DFT results

r2SCAN+rVV10 run on AgC6F5 (Cmcm), electron self-trapping (remark: no self-trapped carrier was found) finished: self-trapping energy = 0.00 eV
r²SCAN run on Cu6SnWSe8 (F-43m), self-trapped electron (remark: no self-trapped carrier was found) finished: self-trapping energy = 0.00 eV